Computed values

crystal; symmetry; system; functional; remark; result
2H-aluminium nitride; -; defect pair of the nitrogen self-interstitial and the hydrogen interstitial, charge +1, spin 1/2, about C1 symmetry, nucleus: N with 1 H at 1.03 Å, 1 N at 1.34 Å and 2 Al at 1.90 to 1.93 Å, part of the defect, 1.34 Å from the atom with the most spin; r²SCAN on HSE06 geometries; in a test radical the isotropic part was over 25% off the all-electron value; "isotropic ¹⁴N hyperfine coupling a 8.33 MHz; axial ¹⁴N hyperfine coupling b (A∥ = a + 2b) 11.5 MHz"
the reaction Nb(CH3)3Cl2* → Nb(CH3)3Cl* + Cl* on Si-terminated NbSi2(10-12); -; -; r²SCAN+rVV10//rev-vdW-DF2; "the same calculation in rev-vdW-DF2 missed its lab check; the barrier may be too low, as DFT didn't follow the whole path"; "activation barrier from the adsorbed reactant 0.27 eV; energy of the transition state relative to the gas-phase reactant -1.41 eV"
clean tungsten (110) surface; -; "reaction Ru(EtCp)(NC4H4) → C11H12NRu* + H* (by C-H scission; Ru(EtCp)(NC4H4) = (ethylcyclopentadienyl)(pyrrolyl)ruthenium), in-plane cell area 1.13 nm², pressure of the gas 10 Pa"; transition-state theory on optB88-vdW//r²SCAN+rVV10; "r2SCAN+rVV10 missed its lab check on sticking probabilities; assumes that the H is carried off; crowded by its periodic images; the adsorbed molecule has a nearly broken bond; with estimated vibrations"; "log10 of the net rate per site in s⁻¹, ignoring competing reactions (150 °C) -1.4; log10 of the net rate per site in s⁻¹, ignoring competing reactions (250 °C) 1.4; log10 of the net rate per site in s⁻¹, ignoring competing reactions (350 °C) 3.2; log10 of the net rate per site in s⁻¹, ignoring competing reactions (450 °C) 4.0"
slab model of the monoclinic ZrO2 (111) surface (P21/c, free-standing, 8 cation layers); -; in-plane lattice constants optimized, areas taken before relaxation, unpassivated; r²SCAN on r²SCAN+rVV10 geometries; not checked against measurements; "surface energy (mean of both faces) 1.31 J/m²; energy relative to the bulk monoclinic (P21/c) phase 253.2 meV per cation; magnitude of the difference between its faces' vacuum levels 0.00 eV"
gas-phase dissociative electron attachment e⁻ + ZrF2(NMe2) → ZrF(NMe2) + F⁻; -; -; PBE0-D3(BJ)//ωB97X-D3(BJ); "not checked against measurements; a ground state's spin is unsure"; thermochemical threshold energy at 0 K 3.64 eV
MeOH adsorbed on dried amorphous SiO2, with strained, exposed Si and 1.4 free OH per nm²; -; associative (non-dissociative) adsorption at 0.69 nm⁻²; r²SCAN+rVV10; "one small patch, and a learned potential made the glass; the surface is metastable, as it has a lower form"; "shortest bond from adsorbate O to surface Si 1.84 Å; largest change in C-O bond length on adsorption 0.039 Å; largest change in O-H bond length on adsorption 0.012 Å; largest change in C-H bond length on adsorption -0.009 Å"
the reaction TiBr4* + SiCl3* → TiBr3* + SiBrCl3* on Si-terminated TiSi(210) (axes b < c < a); -; -; rev-vdW-DF2; "close to its periodic image, so may depend on the cell's size; a lower path, on which other bonds change too, may exist; the barrier may be too low, as DFT didn't follow the whole path"; "Ti-Br distance in the transition state (breaking bond) 3.17 Å; Br-Si distance in the transition state (forming bond) 3.02 Å; magnitude of the transition state's imaginary frequency (rigid slab) 71 cm-1; net Bader charge on the adsorbate in the transition state -1.36 e; zero-point correction to the forward barrier 0.01 eV"
Pd adatom on freestanding 1T-PtSe2 (monolayer) with an isolated Pt vacancy; -; -; RPBE on r²SCAN+rVV10 geometries; "not checked against measurements; may not be converged; a trap on the path costs more to leave; the highest hop lies on one face, not in the crossing"; "barrier to pass through the sheet from where it lands (from above) 0.20 eV; barrier to pass through the sheet from where it lands (from below) 1.57 eV"
MgF2(110); -; reaction Mg* + NH3(g) → Mg(NH3)* at a top Mg atom (originally bonded to 5 F), 1.58 nm² cell; ωB97M-V//r²SCAN+rVV10; not checked against measurements; reaction energy of the ligand's uptake -1.37 eV
cubic diamond (carbon); -; interstitial vanadium diffusion, path: the lowest for long-range travel, charge 0; DFT (r2SCAN); "a rival form or path lies close; this method missed its lab check"; "lowest principal value of the saddle's elastic dipole less the ground state's orientation average (positive if it expands the crystal) -42.9 eV; middle principal value of the saddle's elastic dipole less the ground state's orientation average (positive if it expands the crystal) 23.7 eV; highest principal value of the saddle's elastic dipole less the ground state's orientation average (positive if it expands the crystal) 23.7 eV"
IGZO; R3m, no. 160; vanadium at the zinc position; G₀W₀@r²SCAN + r²SCAN relaxation energies; "less sure for a partly filled d or f shell; an unsure finite-size correction; the host's gap may be too narrow; not converged with the cell's size; not checked against measurements"; transition level above valence band (+3/+2) 2.02 eV
vanadium on W's site beside O on Se's site in free-standing monolayer 2H-WSe2; -; -; dielectric-dependent range-separated hybrid r²SCAN; "depends on the cell's size; a charge is only barely stable; such values missed their lab check"; "transition level above valence band (+1/0) 0.09 eV; transition level below conduction band (+1/0) 2.48 eV; transition level relative to the vacuum level (+1/0) -5.67 eV"
clean Si(001)-2×1, with its top layer of Ge; -; "reaction Ga (second layer) + Ge (top layer) → Ga (top layer) + Ge (second layer) (direct exchange between the top two layers; the two bonded atoms swap places directly, with no adatom or vacancy to help), 2.36 nm² cell"; transition-state theory on rev-vdW-DF2//r²SCAN+rVV10; not checked against measurements; "log10 of the rate constant of crossing the barrier in s⁻¹ (from an intermediate, 400 °C) 8.1; log10 of the rate constant of crossing the barrier in s⁻¹ (from an intermediate, 600 °C) 9.3; log10 of the rate constant of crossing the barrier in s⁻¹ (from an intermediate, 800 °C) 10.1; log10 of the rate constant of crossing the barrier in s⁻¹ (from an intermediate, 1000 °C) 10.6"
gas-phase reaction ZnMe(CH2SiMe3) → ZnMe + CH2SiMe3; -; -; a collision-limit estimate on PBE0-D3(BJ); not checked against measurements; "log10 of an upper bound on the high-pressure rate constant in s⁻¹ (200 °C) -14.2; log10 of an upper bound on the high-pressure rate constant in s⁻¹ (300 °C) -8.4; log10 of an upper bound on the high-pressure rate constant in s⁻¹ (400 °C) -4.3"
gaseous SeF4; -; name: selenium tetrafluoride; r²SCAN-D4//ωB97X-D3(BJ); not checked against measurements; "vertical ionization energy 12.71 eV; adiabatic ionization energy 12.15 eV; vertical electron affinity 0.49 eV; anion vertical detachment energy 4.16 eV"
B2 GaIr; -; cell and coordinates from the r²SCAN meta-GGA; LAK; -; product ρλ of resistivity and mean free path (constant mean free path) 19.3 ×10⁻¹⁶ Ω m²
gallium zinc oxide (amorphous, 1 Ga per 1 Zn); -; "Ga atom (neighbours O at 1.83, 1.85 and 1.87 Å; nearest metal Zn at 2.88 Å; 1.8 Å from the defect) with the most spin in its sphere at an O vacancy (charge +1; the missing O was bonded to 1 Ga and 2 Zn; nearest metals Ga at 1.8 Å, Zn at 2.1 Å, Zn at 2.2 Å, Ga at 2.9 Å and Ga at 3.3 Å)"; DFT (r2SCAN); "not checked against measurements; a learned potential made the glass; this method's Ga and In couplings were 30 to 70% too small in two measured radicals; the isotropic part lacks core polarization; this form is never the stable one in HSE06"; "isotropic ⁶⁹Ga hyperfine coupling 1114 MHz; principal ⁶⁹Ga hyperfine value (smallest in size) 1069 MHz; principal ⁶⁹Ga hyperfine value (middle in size) 1078 MHz; principal ⁶⁹Ga hyperfine value (largest in size) 1194 MHz"
amorphous In2O3 (a-In2O3); -; "O atom (bonded to 3 In; 3.13 Å from the defect) at interstitial H (charge -1; as a hydroxyl; nearest metals In at 2.9 Å, In at 2.9 Å, In at 2.9 Å, In at 3.0 Å and In at 3.0 Å)"; HSE06 on r²SCAN geometries; "such values missed their lab check; a learned potential made the glass; it may ionize in a larger cell; metals trap two of the electrons, and in HSE06 such forms are almost never as stable as charge +1; includes a lasting rearrangement of the glass"; quadrupole coupling C_Q of ¹⁷O 5.70 MHz
amorphous Al2O3 with 7.2 OH per nm²; -; reaction O-H* + MoCp2H2 → O-MoH2(C5H5)* + CpH (MoCp2H2 = bis(cyclopentadienyl)dihydridomolybdenum), 1.11 nm² cell; ωB97M-V//r²SCAN+rVV10; "not checked against measurements; one patch of a glass that a learned potential made; the slab has a lower form"; "reaction energy (from the separated reactants to the adsorbed products) 0.19 eV; reaction energy (from the separated reactants to the separated products) 0.72 eV; desorption energy of the gaseous product 0.53 eV"
Tb-substituted polar orthorhombic Hf0.5Zr0.5O2 with Tb on 12.5% of cation sites and 3.12% of the O sites vacant to compensate it; -; fully relaxed, single Hf14Zr14Tb4O62 SQS; DFT (LDA); not checked against measurements; "lattice constant a 5.202 Å; lattice constant b 5.041 Å; lattice constant c 5.083 Å"
bare cubic TaN(100), distorted; -; "surface Ta atom (bonded to 5 N, and to F of the adsorbate; 0.5 Å below the adsorbate-free surface's top heavy atom; one of 2 alike) beside reacted XeF2 (split into Xe (on Ta) and 2 × F (on Ta)), coverage 0.65 per nm²"; r²SCAN on r²SCAN+rVV10 geometries; "the thin slab distorts; the surface is metastable, as it has a lower form; other products may be lower"; "Bader charge of Ta (ground state) 2.17 e; Bader charge of Ta (with the core hole, counting its charge) 1.68 e; range of the initial-state Ta 4f7/2 shifts over the like atoms (highest less lowest) 0.13 eV"
clean (110)-oriented RuAl surface; -; "F atom (bonded to W, and to Al of the surface; F-W 2.18 Å, F-surface Al 1.86 Å; one of 2 alike) of intact adsorbed WF6, areal coverage of 1.00 per square nanometer"; r²SCAN ΔSCF on r²SCAN+rVV10 geometries; "its lab check passed, but had no case like this; partly dissociated, with a bond stretched by over 18%; at best metastable, as a reacted form is lower"; core-level F 1s binding energy (from the Fermi level, calibrated to one measured line) 684.55 eV
dissociative electron ionisation of an isolated WSF molecule giving neutral WF, S⁺ and 2 outgoing electrons; -; -; r²SCAN-D4//ωB97X-D3(BJ); not checked against measurements; thermochemical threshold energy at 0 K 16.16 eV
N on O's site in amorphous In-Ga-Zn oxide (In:Ga:Zn = 4:2:3); -; at an O site originally bonded to Ga at 1.85 Å, Zn at 1.87 Å, In at 2.14 Å; HSE06 (relaxed in HSE06); "a learned potential made the glass; not checked against measurements, and a related check on crystals missed; the RPA puts such levels lower in energy; one site in one model"; transition level below conduction band (+1/-1) 0.72 eV
surface reaction Mo(NH3)Br2(ads) → Mo(NH2)Br2(ads) + H(ads) on the Mo/N-terminated (001) plane of β-Mo2N; -; -; optB88-vdW//rev-vdW-DF2; this method puts whole depositions too far uphill; reaction energy (each species adsorbed separately) -0.25 eV
bimolecular gas-phase abstraction step CH3 + MoF6 → CH3F + MoF5; -; -; ωB97M-V//ωB97X-D3(BJ); -; "Eckart tunneling factor at the highest transition state (100 °C) 1.3; Eckart tunneling factor at the highest transition state (200 °C) 1.2; Eckart tunneling factor at the highest transition state (300 °C) 1.1; Eckart tunneling factor at the highest transition state (400 °C) 1.1"
zinc-blende Ge0.5Si0.5; F-43m, no. 216; lithium interstitial, ordered cell, defect charge +1, defect density 1e20 cm⁻³, scattering by free carriers not included; HSE06 (partly with r²SCAN force constants) + T-matrix and Boltzmann transport; "the same calculation in r2SCAN missed its lab check on dopants that give free carriers; the real, disordered material conducts heat much less well"; "reduction of the lattice thermal conductivity at 300 K 16 %; added thermal resistivity at 300 K 1.5 m K/kW"
Ba-substituted polar orthorhombic HfO2 with Ba on 3.12% of cation sites and 1.56% of the O sites vacant to compensate it; -; (001) thin film, in-plane biaxial strain +1%, one Hf31BaO63 quasirandom supercell, homogeneous ferroelectric switching along the Pbcm path in which O²⁻ penetrates the cation planes; r²SCAN+rVV10; not checked against measurements; "switching barrier 162.3 meV per formula unit; energy of the reversed state relative to the start, with the dopants left in place -0.1 meV per formula unit; spontaneous polarization (half the charge switched along c) 66.2 μC/cm²"
gas-phase dissociative ionization e⁻ + AlMe(dmae) → AlMe + dmae⁺ (rearranged) + 2 e⁻; -; dmae: 2-dimethylaminoethoxo; r²SCAN-D4//ωB97X-D3(BJ); not checked against measurements; thermochemical threshold energy at 0 K 9.24 eV
Al(CH3CH(CH2)CH3)F2 adsorbed on Al-terminated γ-TiAl(110); -; -; r²SCAN+rVV10//rev-vdW-DF2; "the same calculation in rev-vdW-DF2 missed its lab check on binding energies; the slab's lower magnetic state isn't used"; "harmonic free energy of adsorption at 10 Pa (200 °C) -0.91 eV; harmonic free energy of adsorption at 10 Pa (300 °C) -0.63 eV; harmonic free energy of adsorption at 10 Pa (400 °C) -0.35 eV"
TiCl4* + SiCl3* → TiCl3* + SiCl4* on C54-TiSi2(111) (Si termination); -; -; r²SCAN+rVV10//rev-vdW-DF2; "the same calculation in rev-vdW-DF2 missed its lab check; further bonds break past the saddle"; activation barrier from the separately adsorbed reactants 1.06 eV
gas-phase dissociative electron attachment e⁻ + nPrOH → CH3CH2CHOH + H⁻; -; parent molecule: 1-propanol; ωB97M-V//ωB97X-D3(BJ); not checked against measurements; thermochemical threshold energy at 0 K 3.23 eV